We ran GGA-PBEsol on CsNaPdSi₂ (P6̄m2) and found that its formation energy is 0.10 eV/atom. When BaCrS₂ (P4/nmm) (-3% (001) biaxial strain) is calculated with GGA-PBEsol, the strain energy is 23.29 meV atom⁻¹ and the ⟨σ_∥⟩ (tension positive) is -5.542 GPa. We ran PET-OMAD-S (machine-learned potential) on ScZrN₂ (P4/mmm) and found that its V/N is 11.4 A^3/atom. We ran MACE-MPA-0 (machine-learned potential) on Y₄AlSb₅ (I4/m) and found that its V/N is 29.3 A^3/atom.